DFT results

Mg migration along the hcp Ru (11-22)[1-100] symmetric tilt GB / r2SCAN (remark: this method missed its lab check) / E<sub>seg</sub> relative to the most stable bulk Ru site (negative = bound) -0.47 eV